Simulation summary

DFT (r2SCAN) gives ordered N-for-P substitution (1 per 8 P sites) in indium monophosphide (space group F-43m) (cell formula In8P7N, SG F-43m, charge 0, tensile axis [111], other σij = 0) a shortest In-N distance (among the unstrained crystal's neighbours, at the highest stress) of 2.27 Å, a longest In-N distance (among the unstrained crystal's neighbours, at the highest stress) of 2.59 Å, a shortest In-P distance (among the unstrained crystal's neighbours, at the highest stress) of 2.54 Å and a longest In-P distance (among the unstrained crystal's neighbours, at the highest stress) of 2.79 Å.